HfZr4CN4 (space group I4mm, #107) by DFT-PBEsol (remark: doubtful) → density of states within about 0.4 eV of the Fermi level 0.277 states/eV per atom